Calculated properties

Formula	Symmetry	System	Method	Theoretical max. energy gap near EF [eV]	Theoretical gap between the highest occupied and lowest unoccupied levels [eV]	experiment
tetragonal SrHfO3	I4/mcm	Zr substituting for Hf, 1 in 8	PBEsol	4.027	4.027	undoped SrHfO3 (cubic perovskite, Pm-3m): band gap = 6.1 eV